Calculated properties

Calculations on a dangling bond on Si bonded to two C and one O, near the interface between SiO₂ and the underlying 3C-SiC(001) (0.8 Å into the 3C-SiC from interface 1) with r²SCAN (remark: one site in one model; shallow levels aren't counted) yield a stable charge with the Fermi level at the VBM of 3C-SiC of 1 e and a stable charge with the Fermi level at the CBM of 3C-SiC of 0.00 e.